Computed values

According to r²SCAN, the (211) Ca3AlO surface (Pm-3m) has a work function of 2.81 eV.

At the r²SCAN level, LiCa2Os3 (P63/mmc) shows a formation energy of 0.01 eV per atom.

According to r2SCAN+U, the (11-20) Ca4Fe14O25 surface (P321) (remark: may be polar) has a surface energy of 1.21 J/m².

At the r2SCAN+U level, the (10-1) Ti2O3 surface (C2/c) (on: cation) shows an adsorption energy of CO on a metal or metalloid ion of -0.81 eV, an adsorption energy of H2O on a metal or metalloid ion of -1.09 eV and an adsorption energy of CO on a metal or metalloid ion less that of H2O of 0.28 eV.

At the r²SCAN level, SrLa2NiS2 (Cmcm) shows a volume of 25.6 Å³ per atom.

At the r2SCAN+rVV10 level, K2Ni9In2Sn5 (P-3m1) shows a mean surface energy of the equilibrium shape of 0.45 J/m², a share of the equilibrium shape on its main form of face of 70 %, a flatness of the equilibrium shape of 4.44, an elongation of the equilibrium shape of 1, a sphericity of the equilibrium shape of 0.65 and a formation energy of a 5 nm particle of -0.073 eV per atom.

According to r²SCAN, the (010) La2NiHfO6 surface (P21/c) (remark: on (010), next to La, Ni and O) has an energy of H2's fragments side by side in r2SCAN of -0.75 eV.

According to RPBE, the (001) Ta4Ir5Al surface (P2/m) has an adsorption energy of H by RPBE of -0.34 eV.